DFT results

formula; symmetry; system; theory; remark; result
SnMoSe4; Cm; sheet, 1 layer; mBEEF; -; density of states within about 0.2 eV of the Fermi energy 0.334 states/eV per atom
SrCrF6; R-3m; -; r2SCAN; doubtful: the run may have ended in a false, metastable or unconverged electronic or spin state; "density of states within about 0.2 eV of the Fermi energy 0.587 states/eV per atom; spin polarization near EF 100 %"
Ag5Cu; Cm; (010) surface, 4.2 Å film; r2SCAN; doubtful; density of states within about 0.2 eV of the Fermi energy 0.227 states/eV per atom
YSc2ZrSb2; I4mm; -; HSE06; -; density of states within about 0.2 eV of the Fermi energy 0.602 states/eV per atom
TaWMo4; Cmmm; (100) surface, 4.5 Å film; MS-PBEl; -; density of states within about 0.2 eV of the Fermi energy 1.054 states/eV per atom
Ti6N5; C2/m; (110) surface, 8.5 Å film; HISS; -; density of states within about 0.2 eV of the Fermi energy 0.381 states/eV per atom
HfTi2V2N5; I4/mmm; -; PBEsol; -; density of states within about 0.2 eV of the Fermi energy 0.544 states/eV per atom
Ti₃CoS₆; R3̄; -; r2SCAN; -; density of states within about 0.2 eV of the Fermi energy 0.538 states/eV per atom
Co₂Ge; -; (100) slab, approx. thickness 7 Å, Ir instead of the outermost Co; HISS; -; "density of states within about 0.2 eV of the Fermi energy 0.177 states/eV per atom; spin polarization near EF 38.33 %; largest local spin magnetic moment μ_spin 1.916 Bohr magnetons"
HfAu₄Ga; -; (100) slab, approximately 7 Å in thickness, {110}-oriented in the parent tetragonal frame, silver in place of the outermost gold; BEEF-vdW; -; density of states within about 0.2 eV of the Fermi energy 0.545 states/eV per atom
Mg₃Ge₂ (100) surface; P4₃2₁2; 8.0 Å thin film; PBEsol; -; density of states within about 0.2 eV of the Fermi energy 0.233 states/eV per atom
TiRuRhAl (110) surface; F4̄3m; 8.5 Å thin film; optB88-vdW; -; density of states within about 0.2 eV of the Fermi energy 0.515 states/eV per atom
CoCr₂Se₄ (110) surface; C2/m; 10.2 Å thin film; r2SCAN; -; "density of states within about 0.2 eV of the Fermi energy 0.361 states/eV per atom; spin polarization near EF 68.42 %; largest local spin magnetic moment μ_spin 3.123 Bohr magnetons"
RhPt3; R-3m; (11-20) surface, 5.5 Å film; r2SCAN+SOC; -; density of states within about 0.2 eV of the Fermi energy 1.655 states/eV per atom
MgMnPd₆ (100) surface; I4mm; 7.8 Å thin film; r2SCAN; -; "density of states within about 0.2 eV of the Fermi energy 0.739 states/eV per atom; spin polarization near EF -12.93 %; largest local spin magnetic moment μ_spin 4.249 Bohr magnetons"
VWSn; I4/mmm; (101) surface, 9.4 Å film; PBEsol; -; density of states within about 0.2 eV of the Fermi energy 0.954 states/eV per atom